| formula | system | functional | remark | thermodynamic threshold energy at 0 K [eV] |
|---|---|---|---|---|
| H⁺ + Ti + 2e⁻ channel in the electron ionization of gas-phase TiH | - | ωB97M-V//ωB97X-D3(BJ) | not checked against measurements; a ground state's spin is unsure | 15.72 |
| the gas-phase dissociative ionization e⁻ + TiOF → TiO⁺ + F + 2 e⁻ | - | r2SCAN-D4//ωB97X-D3(BJ) | not checked against measurements; an electronic state is unsure | 12.86 |
| appearance of H⁺ from gaseous TaH$_{5}$ under electron impact (co-products: TaH$_{4}$ + 2 e⁻) | - | CCSD(T)//ωB97X-D3(BJ) | not checked against measurements | 16.28 |
| gas-phase ion-pair formation e⁻ + Ti(NH2)2(NMe2) → Ti(NH2)2⁺ + NMe2⁻ + e⁻ | - | PBE0-D3(BJ)//ωB97X-D3(BJ) | not checked against measurements | 9.43 |
| gas-phase dissociative electron attachment e⁻ + dmp → CH2NMe2⁻ + C2H4 | parent molecule: 3-dimethylaminopropyl radical | B2GP-PLYP-D3(BJ)//ωB97X-D3(BJ) | not checked against measurements | 0.94 |
| appearance of O⁺ from gaseous TaO$_{2}$Br under electron impact (co-products: TaOBr + 2 e⁻) | - | B2GP-PLYP-D3(BJ)//ωB97X-D3(BJ) | not checked against measurements; a ground state's spin is unsure | 20.76 |
| gas-phase dissociative electron attachment e⁻ + SnMeCl → SnMe⁻ + Cl | - | ωB97M-V//ωB97X-D3(BJ) | not checked against measurements | 3.17 |
| the gas-phase dissociative ionization e⁻ + CrCp2 → CrCp⁺ + Cp + 2 e⁻ | - | PBE0-D3(BJ)//ωB97X-D3(BJ) | not checked against measurements | 9.96 |
| gas-phase dissociative electron attachment e⁻ + MoO2(acac) → MoO2⁻ + acac | acac: acetylacetonato | ωB97M-V//ωB97X-D3(BJ) | not checked against measurements | 3.13 |
| gas-phase ion-pair formation e⁻ + GaH2(OiPr) → GaH2⁻ + OiPr⁺ (rearranged) + e⁻ | - | B2GP-PLYP-D3(BJ)//ωB97X-D3(BJ) | not checked against measurements | 8.70 |
| the gas-phase ion-pair formation e⁻ + C2F5I → CF3CFI⁺ + F⁻ + e⁻ | parent molecule: pentafluoroiodoethane | PBE0-D3(BJ)//ωB97X-D3(BJ) | not checked against measurements | 10.12 |
| the gas-phase dissociative electron attachment e⁻ + SiH4 → SiH3⁻ + H | - | CCSD(T)//ωB97X-D3(BJ) | not checked against measurements | 2.52 |
| the gas-phase dissociative ionization e⁻ + GeCl(OMe) → Ge(OMe)⁺ + Cl + 2 e⁻ | - | ωB97M-V//ωB97X-D3(BJ) | not checked against measurements | 10.73 |
| gas-phase BH⁺ production via e⁻ + BH(OH) → BH⁺ + OH + 2e⁻ | - | ωB97M-V//ωB97X-D3(BJ) | not checked against measurements | 15.27 |
| gas-phase dissociative electron attachment e⁻ + GeCl2(NMe2) → GeCl(NMe2)⁻ + Cl | - | r2SCAN-D4//ωB97X-D3(BJ) | not checked against measurements | 1.59 |
| gas-phase ion-pair formation e⁻ + SiHMe(OEt)2 → SiH(OEt)2⁺ + CH3⁻ + e⁻ | - | PBE0-D3(BJ)//ωB97X-D3(BJ) | not checked against measurements | 10.21 |
| gas-phase ion-pair formation e⁻ + Si(OH)(OEt) → Si(OEt)⁺ + OH⁻ + e⁻ | - | PBE0-D3(BJ)//ωB97X-D3(BJ) | not checked against measurements | 9.78 |
| gas-phase negative-ion formation process ZrH + e⁻ → H⁻ + Zr | - | r2SCAN-D4//ωB97X-D3(BJ) | not checked against measurements; a ground state's spin is unsure; an atom's spin-orbit lowering may be too small | 2.21 |
| F⁻ formation from gaseous CH$_{3}$CF$_{2}$ by electron-induced ion-pair dissociation, leaving CH$_{3}$CF⁺ | parent molecule: 1,1-difluoroethyl radical | ωB97M-V//ωB97X-D3(BJ) | not checked against measurements | 10.21 |
| Br⁻ formation from gaseous CHBr$_{3}$ by electron-induced ion-pair dissociation, leaving CHBr$_{2}$⁺ | - | PBE0-D3(BJ)//ωB97X-D3(BJ) | not checked against measurements | 7.34 |
| the gas-phase dissociative electron attachment e⁻ + InCpMe2 → InCpMe + CH3⁻ | - | PBE0-D3(BJ)//ωB97X-D3(BJ) | not checked against measurements | 2.50 |
| gas-phase dissociative ionization e⁻ + EtSH → CH2CH2SH + H⁺ + 2 e⁻ | parent molecule: ethanethiol | B2GP-PLYP-D3(BJ)//ωB97X-D3(BJ) | not checked against measurements | 17.75 |
| electron-attachment-induced dissociation of gaseous GaF into Ga⁻ and a neutral fluorine atom | - | PBE0-D3(BJ)//ωB97X-D3(BJ) | not checked against measurements; an atom's spin-orbit lowering may be too small | 5.50 |
| gas-phase dissociative electron attachment e⁻ + PhCF3 → C7H5F2 (SMILES F[C](F)c1ccccc1) + F⁻ | parent molecule: trifluoromethylbenzene | PBE0-D3(BJ)//ωB97X-D3(BJ) | not checked against measurements | 1.63 |
| the gas-phase dissociative electron attachment e⁻ + ZnH(SiMe3) → ZnH + SiMe3⁻ | - | CCSD(T)//ωB97X-D3(BJ) | not checked against measurements | 2.09 |
| gas-phase dissociative electron attachment e⁻ + Ge(NMe2)2 → Ge(NMe2) + NMe2⁻ | - | B2GP-PLYP-D3(BJ)//ωB97X-D3(BJ) | not checked against measurements | 2.47 |
| gas-phase dissociative electron attachment e⁻ + GaCl2(SMe) → GaCl2⁻ + SMe | - | CCSD(T)//ωB97X-D3(BJ) | not checked against measurements | 0.24 |
| F⁻ formation from gaseous C$_{2}$F$_{5}$ by electron-induced ion-pair dissociation, leaving CF$_{3}$CF⁺ | parent molecule: pentafluoroethyl radical | ωB97M-V//ωB97X-D3(BJ) | not checked against measurements | 11.76 |
| Br⁻ formation from gaseous CoOBr by electron-induced ion-pair dissociation, leaving CoO⁺ | - | ωB97M-V//ωB97X-D3(BJ) | not checked against measurements | 8.77 |
| Cl⁻ formation from gaseous TiClBr by electron-induced ion-pair dissociation, leaving TiBr⁺ | - | B2GP-PLYP-D3(BJ)//ωB97X-D3(BJ) | not checked against measurements | 8.48 |
| MnO$_{2}$⁺ + Cl + 2e⁻ channel in electron ionization of gaseous MnO$_{2}$Cl | - | ωB97M-V//ωB97X-D3(BJ) | not checked against measurements; the double hybrid and the other functionals disagree; a ground state's spin is unsure | 13.41 |
| gas-phase SiCl⁺ production via e⁻ + SiCl(NCO) → SiCl⁺ + NCO + 2e⁻ | - | ωB97M-V//ωB97X-D3(BJ) | not checked against measurements | 11.89 |